Simulation summary

Within DFT (PBEsol), a 2-atom Mg cluster on Rh(111) (lowest flat-lying form) is found to have a minimum intra-cluster Mg-Mg bond length of 3.33 angstrom, a distance to the nearest surface Rh atom of 2.57 angstrom, an overall charge state of the cluster from Bader charge analysis of 2.36 e, a sum of the Hirshfeld spin moments of the cluster atoms of 0.0 μ_B and a cluster/support interaction energy with the isolated cluster kept at its adsorbed geometry (positive for attraction) of 5.20 eV.
Within r2SCAN+rVV10, Mg_3 cluster on Si(100)-(2×1) with H on both dimer atoms, one apiece (energetically best mounded or standing shape) is found to have a minimum intra-cluster Mg-Mg bond length of 3.10 angstrom, a distance to the nearest surface H atom of 2.83 angstrom, an overall charge state of the cluster from Bader charge analysis of 1.19 e, a sum of the Hirshfeld spin moments of the cluster atoms of 0.0 μ_B and a cluster/support interaction energy with the isolated cluster kept at its adsorbed geometry (positive for attraction) of 1.00 eV.
Within r2SCAN+rVV10, a 4-atom Mg cluster on monolayer h-BN (lowest flat-lying form) is found to have a minimum intra-cluster Mg-Mg bond length of 3.10 angstrom, a distance to the nearest surface B atom of 3.61 angstrom, an overall charge state of the cluster from Bader charge analysis of 0.18 e, a sum of the Hirshfeld spin moments of the cluster atoms of 0.0 μ_B and a cluster/support interaction energy with the isolated cluster kept at its adsorbed geometry (positive for attraction) of 0.58 eV.
a supported Mg_6 cluster on a single layer of MoTe2 (energetically best mounded or standing shape) was studied in r2SCAN+rVV10, where its minimum intra-cluster Mg-Mg bond length equals 2.83 angstrom, its distance to the nearest surface Te atom equals 3.03 angstrom, its sum of the Hirshfeld spin moments of the cluster atoms equals 0.3 μ_B and its cluster/support interaction energy with the isolated cluster kept at its adsorbed geometry (positive for attraction) equals 2.49 eV.
Within r2SCAN+rVV10, a 4-atom Mg cluster on Ta(110) (lowest flat-lying form) is found to have a minimum intra-cluster Mg-Mg bond length of 3.09 angstrom, a distance to the nearest surface Ta atom of 2.88 angstrom, an overall charge state of the cluster from Bader charge analysis of 3.79 e, a sum of the Hirshfeld spin moments of the cluster atoms of 0.0 μ_B and a cluster/support interaction energy with the isolated cluster kept at its adsorbed geometry (positive for attraction) of 8.33 eV.